Simulation summary

Compound  Space group  Case  Functional  Calculated band gap [eV]
Ag7Ni3  No. 12  -  HSE06  0.00
Li2Ta2SeTe3  No. 156  at 2 GPa  HSE06  0.92
Mo2NiCo  No. 123  constrained to the Mo2RhCo lattice  BLYP  0.00
In4P2AsSb  No. 156  -  PBEsol+D3  0.00
ScTi2FeO6  No. 146  -  PBEsol+SOC  0.00
Mg2LaSmCu4  P-6m2  -  HSE06  0.00
CrMn2AlB4  No. 47  -  PBEsol+DMFT  0.00
CuFeBr2I2  No. 1  +2% biaxial strain parallel to (001)  PBEsol  0.48